Computed values

We ran GGA-PBEsol on TaMoCN in P-6m2 and found that its mean density of states in a window of roughly ±0.4 eV centred on EF is 0.421 states/eV per atom.

When Zr substituting for Y in MgYAg in P31m (1 in 9) is calculated with r²SCAN, the mean density of states in a window of roughly ±0.4 eV centred on EF is 0.802 states/eV per atom.

When Ru2Ni3PtAl6 in Cm is calculated with r²SCAN, the mean density of states in a window of roughly ±0.4 eV centred on EF is 0.374 states/eV per atom and the mixing energy relative to RuNi2Al3 and RuPt2Al3 in the Cmmm structure is 3.814 meV/atom.

We ran LDA on neutral antisite aluminum on the hafnium sublattice (Al_Hf) in C14 HfAl2 in P63/mmc (36-atom cell) and found that its mean density of states in a window of roughly ±0.4 eV centred on EF is 0.403 states/eV per atom.

When W2B in I4/mcm is calculated with LDA, the mean density of states in a window of roughly ±0.4 eV centred on EF is 0.558 states/eV per atom.

When a neutral Si vacancy in WSi2 in Immm (under -0.5% of biaxial strain in the (100) plane, 27-atom cell) is calculated with GGA-PBEsol, the mean density of states in a window of roughly ±0.4 eV centred on EF is 0.329 states/eV per atom.

When δ′-NbN is calculated with PBE+D2, the mean density of states in a window of roughly ±0.4 eV centred on EF is 0.203 states/eV per atom.

We ran r²SCAN on pyrite-type RuO2 and found that its mean density of states in a window of roughly ±0.4 eV centred on EF is 0.466 states/eV per atom.

We ran LAK on a neutral Zr-on-Hf antisite in HfZr4 in P-6m2 (40-atom cell) and found that its mean density of states in a window of roughly ±0.4 eV centred on EF is 0.848 states/eV per atom.

When germanium-site copper (Cu_Ge) in MoGeSi in I4mm (20% Cu) is calculated with SCAN, the mean density of states in a window of roughly ±0.4 eV centred on EF is 0.414 states/eV per atom.

We ran r²SCAN on a neutral titanium monovacancy (V_Ti) (site 2 of 2) in HfTi3Si8 in C222 (36-atom cell) and found that its mean density of states in a window of roughly ±0.4 eV centred on EF is 0.371 states/eV per atom.

When titanium-site niobium (Nb_Ti) in LaTiSi2 in Pmc21 (25% Nb) is calculated with GGA-PBEsol, the mean density of states in a window of roughly ±0.4 eV centred on EF is 0.697 states/eV per atom.

When Zn substituting for Si (site 2 of 2) in V6Ni16Si7 in Fm-3m (1 in 7) is calculated with GGA-PBE, the mean density of states in a window of roughly ±0.4 eV centred on EF is 0.954 states/eV per atom, the electron spin polarization in an energy window around EF is 22.92 %, the cell spin magnetic moment is 7.977 μB and the highest spin moment of any atom is 0.921 μB.

When TiSnSe4 in P2/m is calculated with rev-vdW-DF2, the mean density of states in a window of roughly ±0.4 eV centred on EF is 0.368 states/eV per atom.

We ran optB88-vdW on HfZrMo2W2 in Imm2 and found that its mean density of states in a window of roughly ±0.4 eV centred on EF is 0.552 states/eV per atom.

When TaW5Mo2 in Pm is calculated with GGA-PBEsol, the mean density of states in a window of roughly ±0.4 eV centred on EF is 0.458 states/eV per atom.

We ran GGA-PBE on cobalt-site zinc (Zn_Co) (next to 8 Co and 4 Mn) in MnCo6Pt in P4/mmm (16.7% Zn) and found that its mean density of states in a window of roughly ±0.4 eV centred on EF is 1.126 states/eV per atom, its electron spin polarization in an energy window around EF is -44.90 %, its cell spin magnetic moment is 11.44 μB and its highest spin moment of any atom is 2.902 μB.

We ran optB88-vdW on Ta substituting for Ti (site 2 of 2) in Ti3VSi8 in C222 (1 in 6) and found that its mean density of states in a window of roughly ±0.4 eV centred on EF is 0.313 states/eV per atom.

When lead-site silicon (Si_Pb) in Au2PbP2 in Cmcm (1 in 6) is calculated with GGA-PBEsol, the mean density of states in a window of roughly ±0.4 eV centred on EF is 0.304 states/eV per atom.

We ran rev-vdW-DF2 on WVS2Se2 in P3m1 and found that its mean density of states in a window of roughly ±0.4 eV centred on EF is 0.323 states/eV per atom, its electron spin polarization in an energy window around EF is -18.35 % and its highest spin moment of any atom is 0.711 μB.

When CrN in I4/mmm is calculated with GGA-PBE (remark: doubtful), the mean density of states in a window of roughly ±0.4 eV centred on EF is 0.502 states/eV per atom.

We ran r²SCAN+D3(BJ) on tellurium-site sulfur (S_Te) (next to 3 Ta) in TaWSe2Te2 in P3m1 (1 in 8) (remark: doubtful) and found that its mean density of states in a window of roughly ±0.4 eV centred on EF is 0.334 states/eV per atom.

We ran rev-vdW-DF2 on neutral antisite sulfur on the platinum sublattice (S_Pt) (next to 3 S and 3 Se) in Pt2S2SeTe in P3m1 (24-atom cell) and found that its mean density of states in a window of roughly ±0.4 eV centred on EF is 0.273 states/eV per atom.

We ran rev-vdW-DF2 on tellurium-site bromine (Br_Te) (site 1 of 3) in MoVSeTe3 in P3m1 (1 in 12) (remark: doubtful: the average over energy may be far from the value at the Fermi level itself, and can even change the other way) and found that its mean density of states in a window of roughly ±0.4 eV centred on EF is 0.471 states/eV per atom.

When Pt2GeSi in Pmn21 is calculated with GGA-PBE, the mean density of states in a window of roughly ±0.4 eV centred on EF is 0.250 states/eV per atom.

We ran LDA on a neutral zirconium monovacancy (V_Zr) in ZrTi2N3 in P-3m1 (24-atom cell) and found that its mean density of states in a window of roughly ±0.4 eV centred on EF is 0.351 states/eV per atom.

We ran GGA-PBE on NbZr3O8 in Pmm2 (remark: doubtful) and found that its mean density of states in a window of roughly ±0.4 eV centred on EF is 0.298 states/eV per atom.

We ran r²SCAN on aluminum-site silicon (Si_Al) (site 1 of 2) in C14 ZrAl2 in P63/mmc (1 in 24) and found that its mean density of states in a window of roughly ±0.4 eV centred on EF is 0.330 states/eV per atom.

When MnFeCo3Ni3 in P-4m2 is calculated with LDA, the mean density of states in a window of roughly ±0.4 eV centred on EF is 1.281 states/eV per atom, the electron spin polarization in an energy window around EF is -1.01 % and the highest spin moment of any atom is 2.518 μB.

When gallium-site zinc (Zn_Ga) in Ti2GaC MAX phase in P63/mmc (1 in 8) is calculated with GGA-PBEsol, the mean density of states in a window of roughly ±0.4 eV centred on EF is 0.434 states/eV per atom.

We ran LDA on full-Heusler TiFe2Sn and found that its mean density of states in a window of roughly ±0.4 eV centred on EF is 0.555 states/eV per atom.

We ran GGA-PBEsol on barium-site rubidium (Rb_Ba) in Ba2LaCu3O6 in P4/mmm (1 in 4) (remark: doubtful) and found that its mean density of states in a window of roughly ±0.4 eV centred on EF is 0.372 states/eV per atom.